First-principles data

Compound  Symmetry  Method  Result
beta-Mg3As2  -  r²SCAN  effective mass of electrons 0.31 m_0
Sc4NCl6  Pbam  r2SCAN+rVV10  average volume per atom 21.7 Å^3/atom